Li4Nb2O5 (No. 65), (110) face
functional: r²SCAN
surface energy: 0.6 J/m²

Si2TeSe (No. 6), (001) face
functional: GGA-PBEsol
surface energy: 0.2 J/m²

Na13Cd2 (No. 2), (010) face
functional: r²SCAN+rVV10
surface energy: 0.3 J/m²

TaMn3 (No. 225), (221) face
functional: r²SCAN
surface energy: 2.1 J/m²

Cd4TeSeS2 (No. 121), (102) face
functional: r²SCAN
surface energy: 0.3 J/m²

GaCrO3 (No. 15), (22-1) face
functional: r²SCAN+U
surface energy: 1.3 J/m²

MgPdAu4 (No. 12), (001) face
functional: r²SCAN
surface energy: 1.0 J/m²

CaHo2ZrN4 (No. 42), (111) face
functional: r²SCAN
surface energy: 1.5 J/m²

Ti6ON2 (No. 58), (112) face
functional: r²SCAN
surface energy: 2.5 J/m²

Heusler Cu2TiIn (No. 225), (331) face
functional: r²SCAN
surface energy: 1.6 J/m²

SbCl5 (P63/mmc), (10-12) surface
functional: r²SCAN+rVV10
surface energy: 0.1 J/m²

La2Mn2Co15 (R-3m), (11-23) surface
functional: r²SCAN
surface energy: 1.8 J/m²

Li5NbO5 (C2/m), (33-1) surface
functional: r²SCAN
surface energy: 0.7 J/m²

CdGa4P4S (R3m), (11-23) surface
functional: r²SCAN
remark: may be polar
surface energy: 1.0 J/m²

MgGeO3 (Pbca), (011) surface
functional: r²SCAN
surface energy: 1.2 J/m²

Hf4AlC2 (No. 63), (011) face
functional: r²SCAN
surface energy: 2.3 J/m²

Mg2GeO4 (No. 164), (11-20) face
functional: r²SCAN
surface energy: 1.4 J/m²

Ba2ThS6 (No. 137), (001) face
functional: r²SCAN+rVV10
surface energy: 0.4 J/m²

zinc-blende FeN, (111) face, NM calculation
functional: GGA-PBEsol
surface energy: 1.4 J/m²

SrCaCoN2 (No. 12), (31-2) face
functional: r²SCAN
surface energy: 0.8 J/m²

Ca2FeCrO5 (No. 62), (011) face
functional: r²SCAN+U
surface energy: 1.4 J/m²

ilmenite-type CdGeO3, (2-1-13) face
functional: r²SCAN
surface energy: 1.0 J/m²

SrCu2GeSe4 (Ama2), (010) surface
functional: r²SCAN
surface energy: 0.5 J/m²

La6CoHg2 (No. 38), (011) face, NM calculation
functional: r²SCAN
remark: perhaps lowered by a distortion
surface energy: 0.8 J/m²